Calculated properties

PBE0-D3(BJ)/SMD//B3LYP-D4 predicts that the reaction SiH2(OH)-SiH2F + H2O (Si-Si cleavage, aqueous, Si cluster model) (associative pathway in pure water, 3 extra explicit H2O) (remark: this method missed its lab check) has a Gibbs energy of the reactant complex relative to the separated reactants (25 °C) of 13.0 kJ/mol, a Gibbs energy of the first transition state relative to the separated reactants (Si-O forms and 2 H transfers, 25 °C) of 65.3 kJ/mol, a Gibbs energy of the intermediate relative to the separated reactants (adduct, 25 °C) of 60.1 kJ/mol, a Gibbs energy of the second transition state relative to the separated reactants (Si-Si breaks and 2 H transfers, 25 °C) of 100.6 kJ/mol and a Gibbs energy of the product complex relative to the separated reactants (25 °C) of -85.9 kJ/mol.
RPBE ΔSCF on r2SCAN+rVV10 geometries predicts that an O atom (in OH; bonded to H, and to Si of the surface) of reacted CF3COOH (split into OH (on Si) and C2F3O (on Ni and Si)) on pristine (010) facet of Pnma NiSi (smallest lattice constant b) (surface concentration Γ = 0.89 nm⁻²) (remark: not checked against measurements; the thin slab distorts; the surface is metastable, as it has a lower form; other products may be lower) has a core-level O 1s binding-energy shift (relative to O bonded to H and C in gaseous CF3COOH, after adding the adsorbate-free surface's work function) of -5.37 eV.
r2SCAN-D4//ωB97X-D3(BJ) predicts that dissociative electron capture by gaseous IrOBr2 to give IrOBr + Br⁻ (remark: not checked against measurements) has a thermochemical threshold energy at 0 K of -0.43 eV.
ωB97M-V/SMD//B3LYP-D4 gives the aqueous cleavage of the Ge-Si bond of GeH2-Si on an edge of a ten-atom cage cut from silicon and capped with H, as on a (100) face, with Si elsewhere (a cluster model of SiGe) by HF (3 additional explicit water molecules, 1 M etchant, direct pathway without adduct formation) (remark: this method missed its lab check; ωB97M-V's barriers for Ge and SiGe are far above those from measured etch rates) a Gibbs energy barrier at 25 °C (largest rise from the reactants or any minimum reached first) of 175.9 kJ/mol, a log10 of the Eyring rate per bond in s⁻¹ (25 °C, 1 mol/L of etchant) of -18.0 and a log10 of the second-order Eyring rate constant per bond in L mol⁻¹ s⁻¹ (25 °C, dilute limit) of -18.0.
HSE06 on r2SCAN geometries predicts that an In atom (neighbours O at 2.08, 2.11, 2.19, 2.23, 2.46 and 2.48 Å; nearest metal Ga at 3.17 Å; 2.74 Å from the defect) at interstitial H (charge +1; as a hydroxyl; nearest metals In at 2.7 Å, In at 2.8 Å, In at 2.8 Å, In at 3.0 Å and In at 3.0 Å) in amorphous indium gallium oxide with an atomic In:Ga ratio of 3:1 (remark: such values missed their lab check, which had only other elements; a learned potential made the glass; includes a lasting rearrangement of the glass) has a quadrupole coupling C_Q of ¹¹⁵In of 283 MHz and a field-gradient asymmetry η of 0.70.
harmonic transition-state theory on rev-vdW-DF2 gives the reaction N2H4* → 2 NH2* on Mo(110) precovered with 10.7 F per nm² (1.12 nm² cell) (remark: this method missed its lab check on clean surfaces' barriers; the layer has a lower arrangement that the search missed; any barrier to entering the layer is left out) a log10 of the reaction probability per collision from the gas (300 °C, if the layer doesn't block it) of 0.0.
r²SCAN predicts that polar orthorhombic (Pca21) Hf0.5Zr0.5O2 with Mn on 6.25% of the cation sites and compensating vacancies on 3.12% of the O sites (stress-free, one quasi-random Hf15Zr15Mn2O62 cell) (remark: not checked against measurements) has a Hill bulk modulus of 201 GPa and a Hill shear modulus of 98 GPa.
RPBE gives diffusion of the interstitial H along the Σ3 (112)[1-10] symmetric tilt grain boundary in CsCl-type RhAl (remark: not checked against measurements) a migration barrier (along [1-10]) of 0.80 eV, a migration barrier (along [11-1]) of 0.86 eV, a migration barrier in the easiest direction minus the bulk's of 0.46 eV and a migration barrier in the easiest direction minus the bulk's, plus the segregation energy of -0.46 eV.
rev-vdW-DF2 gives the reaction IrHCl2* → IrCl2* + H* on Ir(111) a Ir-H distance in the transition state (breaking bond) of 2.56 Å, a magnitude of the transition state's imaginary frequency (rigid slab) of 61 cm-1, a net Bader charge on the adsorbate in the transition state of -0.24 e and a zero-point correction to the forward barrier of -0.03 eV.
rev-vdW-DF2 on r2SCAN+rVV10 geometries predicts that the reaction Si-O + HCl → Si-Cl + H-O of one molecule with one Si-O bond in Si36F8O68 model of FSG (SiOF) containing 7 atom % F (averaged over 3 representative bonds) (remark: the same calculation in r2SCAN+rVV10 missed its lab check on reaction energies; the glass is a bond-switching model; at some sites the attacked bond doesn't fully break) has a reaction energy (from the free gas and the empty glass, negative if favourable) of 0.87 eV.
ωB97M-V without VV10//ωB97X-D3(BJ) predicts that gaseous BCl2(NSi2H6) (name: dichloro(disilylamino)borane) has a dipole moment of 1.50 D.
GGA-PBEsol gives cubic cobalt disilicide (space group Fm-3m, no. 225) (cubic fluorite phase, [111] tensile loading, zero lateral and shear stresses) (remark: past the first instability in r2SCAN) a true tensile stress (at 25% tensile strain) of 32.6 GPa, a true tensile stress (at 27.5% tensile strain) of 34.0 GPa, a true tensile stress (at 30% tensile strain) of 34.5 GPa, a true tensile stress (at 32.5% tensile strain) of 34.1 GPa and a true tensile stress (at 35% tensile strain) of 32.9 GPa.